At the LDA level, Sc2Pt8Bi (P4/mmm, no. 123) shows a density of states within about 0.4 eV of the Fermi level of 0.464 states/eV per atom.
According to HSE12, K2LiYb3S6 (C2/m, no. 12) (remark: doubtful: a missing or small moment may come from starting with too little spin, or none) has a density of states within about 0.4 eV of the Fermi level of 0.482 states/eV per atom.
According to optPBE-vdW, Ni2SiSe4 (Fd-3m, no. 227) has a density of states within about 0.4 eV of the Fermi level of 0.660 states/eV per atom, a shear modulus (Hill average) of 18.14 GPa, a Young's modulus (Hill average) of 50.41 GPa, an elastic constant C11 of 84.15 GPa, an elastic constant C12 of 71.94 GPa and an elastic constant C44 of 36.11 GPa.
According to PBEsol, BaSnCuSe3 (P21/m, no. 11) (+2% biaxial strain parallel to (010), zero out-of-plane strain) has a density of states within about 0.4 eV of the Fermi level of 0.474 states/eV per atom, an energy relative to the unstrained cell of 4.980 meV/atom and a mean in-plane stress, positive in tension of 1.385 GPa.
According to vdW-DF-cx, SrAu2BiF8 (P-1) has a density of states within about 0.4 eV of the Fermi level of 0.433 states/eV per atom.
At the LDA level, Ti4CoAu8Al3 (P4/mmm, no. 123) (P = 8 GPa) shows a density of states within about 0.4 eV of the Fermi level of 0.925 states/eV per atom, a spin polarisation near the Fermi level of -18.65 % and a largest spin moment on one atom of 1.467 μB.
At the r²SCAN+SOC level, ordered Ta0.5Nb0.5W0.5Mo0.5 (P4222, no. 93) shows a density of states within about 0.4 eV of the Fermi level of 0.712 states/eV per atom and an energy relative to the F-43m order of -2.603 meV/atom.
At the LDA level, Ti4SeTe7 (Pm) (on the lattice of Mo4SeTe7) shows a density of states within about 0.4 eV of the Fermi level of 0.795 states/eV per atom.
According to PBEsol, YCrB4 (Cmmm, no. 65) has a density of states within about 0.4 eV of the Fermi level of 0.227 states/eV per atom.
At the HISS level, Fe2Co2Ni5Au3 (Cm, no. 8) shows a density of states within about 0.4 eV of the Fermi level of 0.191 states/eV per atom, a spin polarisation near the Fermi level of 6.03 % and a largest spin moment on one atom of 3.330 μB.
According to r²SCAN+rVV10, Mo2CrRuN4 (P3m1, no. 156) (P3m1 atomic arrangement with 4% mixed pairs) has a density of states within about 0.4 eV of the Fermi level of 0.577 states/eV per atom and an energy relative to the P-3m1 order with 18% unlike pairs of 18.95 meV/atom.
According to r2SCAN, Ge5Si4C3 (Pm, no. 6) has a density of states within about 0.4 eV of the Fermi level of 0.069 states/eV per atom.
At the optB88-vdW level, Sc2Co3Si (P63/mmc, no. 194) shows a density of states within about 0.4 eV of the Fermi level of 0.977 states/eV per atom.
According to rev-vdW-DF2, NbRu5CoAl5 (I-4m2, no. 119) (P = 9 GPa) has a density of states within about 0.4 eV of the Fermi level of 0.549 states/eV per atom.
According to LDA, Hf3Zr2RuN6 (P3m1, no. 156) has a density of states within about 0.4 eV of the Fermi level of 0.340 states/eV per atom.
According to rMS-RPBEl, Ti2SiMoC4 (P3m1, no. 156) (-1% biaxial strain parallel to (0001)) has a density of states within about 0.4 eV of the Fermi level of 0.363 states/eV per atom.
At the BEEF-vdW level, Pd8Sn2Bi (C2/m, no. 12) (uniaxial [100] strain of +1.6%, laterally clamped) shows a density of states within about 0.4 eV of the Fermi level of 0.449 states/eV per atom.
At the r2SCAN level, LaCe2Sn3Bi6 (C2/m, no. 12) (uniaxial [010] strain of +3%) shows a density of states within about 0.4 eV of the Fermi level of 1.389 states/eV per atom, an energy relative to the unstrained cell of 3.451 meV/atom and a uniaxial stress, positive in tension of 1.116 GPa.
According to SOGGA, La2ScNi9 (R-3m, no. 166) (lattice fixed to that of La2YNi9) has a density of states within about 0.4 eV of the Fermi level of 1.047 states/eV per atom.
At the BEEF-vdW level, Co5NiSi6 (C2/m, no. 12) shows a density of states within about 0.4 eV of the Fermi level of 0.625 states/eV per atom, a spin polarisation near the Fermi level of -23.33 % and a largest spin moment on one atom of 0.483 μB.
According to BEEF-vdW, Pb2P3O10 (Cm) has a density of states within about 0.4 eV of the Fermi level of 0.329 states/eV per atom.
At the rev-vdW-DF2 level, Ta2Sn3Te10 (P-3m1) (+3% biaxial strain in the (0001) plane, other dimensions held) shows a density of states within about 0.4 eV of the Fermi level of 0.653 states/eV per atom, an energy relative to the unstrained cell of 12.97 meV/atom and a mean in-plane stress, positive in tension of 2.188 GPa.
At the r²SCAN+rVV10 level, V3W6Mo2 (C2/m) shows a density of states within about 0.4 eV of the Fermi level of 0.488 states/eV per atom.
According to HSE06, Ti2Rh2Co2ZnAl (Pmmm) has a density of states within about 0.4 eV of the Fermi level of 0.426 states/eV per atom.
At the PBEsol level, ZnTaNbSb3 (I212121) shows a density of states within about 0.4 eV of the Fermi level of 0.387 states/eV per atom.
According to HLE17, Ba4IrS6 (R-3c, no. 167) has a density of states within about 0.4 eV of the Fermi level of 0.726 states/eV per atom.
According to optB88-vdW, ordered Sn4BiAs0.5P1.5 (Pm, no. 6) has a density of states within about 0.4 eV of the Fermi level of 0.386 states/eV per atom.
According to SOGGA, In6N3As2Sb (Cm, no. 8) has a density of states within about 0.4 eV of the Fermi level of 0.110 states/eV per atom.
At the HSE12s level, CuAuLi8 (I41/a, no. 88) shows a density of states within about 0.4 eV of the Fermi level of 0.335 states/eV per atom.
According to r²SCAN+D3(BJ), Ca7Bi3O2 (I4/mmm, no. 139) (+2.4% biaxial strain parallel to (001), zero out-of-plane strain) has a density of states within about 0.4 eV of the Fermi level of 0.424 states/eV per atom, an energy relative to the unstrained cell of 10.84 meV/atom and a mean in-plane stress, positive in tension of 2.712 GPa.
At the HSE06 level, Ti3Au3Zn3Al2Ga (P-1, no. 2) (P-1 atomic arrangement with 56% mixed pairs) shows a density of states within about 0.4 eV of the Fermi level of 0.442 states/eV per atom.
At the HSE06 level, Hf3SnO2 (C2/m, no. 12) shows a density of states within about 0.4 eV of the Fermi level of 0.275 states/eV per atom.